First-principles data

O6 Ti1 Zn2 Zr1 (C2/m)
functional: PBE
cell length a: 12.69 Å
unit-cell edge length b: 3.167 Å
cell length c: 6.720 Å
ρ<sub>calc</sub>: 4.741 g/cc
average nearest-neighbour interatomic distance: 1.957 Å
angle between the a and c axes of the conventional cell: 108.5 deg